When Rh on Zr's site in monoclinic ZrO2 (P21/c) (charge +2, spin 3/2, about C1 symmetry, nucleus: Zr with 7 O at 2.03 to 2.29 Å, 3.8 Å from the atom with the most spin) is calculated with HSE (remark: not checked against measurements; a lower, rearranged state exists), the ⁹¹Zr quadrupole coupling constant C_Q is -43.4 MHz and the EFG asymmetry parameter η is 0.08.
We ran HSE on an Al dopant on a Hf site paired with a Ta dopant on a Hf site in HZO (#7) (polar orthorhombic phase, Hf and Zr in alternate (001) planes, charge +1, spin 1/2, about C1 symmetry, nucleus: Zr with 7 O at 2.01 to 2.37 Å, 2.37 Å from the atom with the most spin) and found that its ⁹¹Zr quadrupole coupling constant C_Q is -50.0 MHz, its EFG asymmetry parameter η is 0.49, its Voronoi spin population of the atom is -0.007 electrons, its integrated s spin density inside the atomic PAW sphere is -0.001 electrons and its d-orbital spin population in the atom's PAW sphere is -0.005 electrons.